DFT results

gaseous InH(OH)2 (name: hydridodihydroxoindium) was studied in ωB97X-D3(BJ), where its Hirshfeld atomic charge of In equals 0.70 e, its Hirshfeld charge on the terminal H atom bonded to the central In equals -0.10 e, its q$_{min}$ (Hirshfeld, one OH ligand) equals -0.30 e and its most positive Hirshfeld (stockholder) charge on a coordinated OH group equals -0.29 e. One Ar atom in OSG (SiCOH) with two methyl groups per three Si atoms (modeled as Si$_{27}$C$_{18}$O$_{45}$H$_{54}$) (at one cell's bottleneck, centred 1.71 Å from the nearest atom of the undisturbed glass, closest contact Ar to H 2.58 Å, at the transition state) was studied in r²SCAN+rVV10 (remark: the glass is a bond-switching model), where its highest harmonic frequency from the guest-only partial Hessian equals 90 1/cm and its harmonic vibrational frequency of the guest's 2nd highest mode with the glass atoms frozen equals 60 1/cm. N-doped amorphous In-Ga-O (one N_O, In:Ga = 2:1) (at an O site originally bonded to Ga at 1.87 Å, Ga at 1.92 Å, In at 2.24 Å) was studied in hybrid DFT (HSE06) (remark: a learned potential made the glass; not checked against measurements, and a related check on crystals missed; the RPA puts such levels lower in energy; one site in one model; may include the glass's own relaxation), where its (+1/-1) level's depth below the conduction band minimum equals 0.25 eV. Pd at an Ti site in a-Ti$_{42}$C$_{17}$N$_{41}$ (mean over sites) was studied in DFT (r2SCAN) (remark: a learned potential made the glass), where its Bader effective charge of Pd, positive for electron loss equals 0.35 e, its volume enclosed by the zero-flux surfaces around Pd equals 15.1 Å^3, its on-site magnetic moment of Pd equals 0.0 Bohr magnetons and its nearest-neighbour distance from Pd equals 2.05 Å.